Compound	Symmetry	Case	Functional	Harmonic average of the effective mass of holes over crystal directions [m_e]
tetragonal SrMg$_{2}$N$_{2}$	P4mm, #99	uniaxial strain ε = -1.5% along [100]	WC	1.118